Simulation summary

Task: estimate the r²SCAN result for trigonal ordered Sc2Ni3Si0.5Ge0.5 (P-3m1, trigonal) (+0.8% uniaxial strain along [11-20]).
Answer: mean transverse strain -0.177 %

Q: What does PET-MAD-S 1.6 (machine-learned potential) give for rhombohedral Ti2BiAs (R-3m, rhombohedral)?
A: The shear modulus (Hill average) is 44.46 GPa, the Young's modulus (Hill average) is 114.4 GPa, the elastic constant C11 is 145.6 GPa, the elastic constant C12 is 52.87 GPa, the elastic constant C13 is 70.64 GPa and the elastic constant C33 is 125.7 GPa.

Task: estimate the r²SCAN result for cubic RbRaF6 (Pm-3, cubic).
Answer: volume 17.5 Å³/atom

Q: What does vdW-DF-cx give for monoclinic C14H8S6 (P2_1/c, monoclinic) (at 2 GPa)?
A: The hole mass (harmonic mean over directions) is 1.873 m_e.

Q: What does GAM give for PbFCl-type gadolinium oxychloride (+3% uniaxial strain along [001], other dimensions held)?
A: The largest spin moment on one atom is 6.739 μB, the energy relative to the unstrained cell is 1.518 meV/atom and the uniaxial stress, positive in tension is 1.318 GPa.

Q: What does r²SCAN give for orthorhombic TiNi5 (Cmmm, orthorhombic) (+0.75% biaxial strain in the (001) plane)?
A: The volume is 11.1 Å³/atom.

Task: estimate the GGA-PBEsol result for monoclinic RbRuTe2 (C2/c, monoclinic) (at 1.5 GPa).
Answer: density of states within about 0.2 eV of the Fermi level 0.610 states/eV per atom

Q: What does SCAN+rVV10 give for rhombohedral ordered Ca2NCl0.5I0.5 (R-3m, rhombohedral)?
A: The calculated smallest direct gap is 2.772 eV.

Q: What does rVV10 give for orthorhombic AgNCO (Cmcm, orthorhombic)?
A: The shear modulus (Hill average) is 5.64 GPa, the Young's modulus (Hill average) is 15.59 GPa and the Poisson's ratio (Hill average) is 0.381.

Q: What does rSCAN give for cubic CoFeAs (F-43m, cubic) (remark: doubtful: it includes the strain energy of another functional's geometry)?
A: The formation energy is 0.20 eV/atom.

Q: What does r²SCAN give for LiAu4 (Immm)?
A: The volume is 16.8 Å³/atom.

Q: What does GGA-PBEsol give for cubic BaBi2O4 (Fd-3m, cubic)?
A: The calculated smallest direct gap is 1.275 eV.